compound & space group & case & theory & result \\
\hline
Tl2CdO2 & R-3m & (0001) surface & DFT-r2SCAN & surface energy 0.0 J/m² \\
Ca3DyS4 & Pmmm & - & DFT-r2SCAN & crystal density 3.83 g/cm³; decomposition energy ΔE$_d$ (compound minus competing phases) 19 meV atom⁻¹; N(E$_F$) 0.24 per eV per atom \\
AsP & Pnnm & - & r²SCAN+rVV10 & magnetization M 0.0 μ_B/atom \\
ScCo$_3$Al$_6$Si$_2$ (20-21) & P6/mmm & - & DFT-r2SCAN & surface energy 1.0 J/m² \\
La2NiCl4 & P21/m & - & r²SCAN+rVV10 & atomic volume 25 Å^3/atom \\
CaLu2ZrS6 & C2/c & - & r²SCAN+rVV10 & E$_{form}$ -2.2 eV/atom \\
ordered Cs$_{0.5}$Na$_{0.5}$Ca$_3$GeAs & P2/m & - & DFT-r2SCAN & atomic volume 33 Å^3/atom \\
W3Mo & Fm-3m & dilute Cu solute & DFT-r2SCAN & solution enthalpy ΔH$_{sol}$ of copper 1.39 eV; copper solution energy E$_{sol}$ at saturation 1.39 eV; Cu impurity relaxation volume Ω$_{rel}$ -3.1 Å3; ΔH$_{sol}$(saturation) − ΔH$_{sol}$(elemental reference) 0.00 eV \\
Ba$_3$TiO$_5$ & I4/mcm & - & DFT-HSE06 & calculated VBM–CBM gap 4.2 eV \\
RuIr$_2$Zn$_9$ (10-10) & P6$_3$/mmc & - & DFT-r2SCAN & WF 4.6 eV \\
ternary skutterudite Co$_2$Ge$_3$Te$_3$ & - & - & rev-vdW-DF2 & atomic volume 21 Å^3/atom \\
LiZnGaS$_3$ & Cm & - & DFT-HSE06 & calculated minimum direct band gap 3.42 eV \\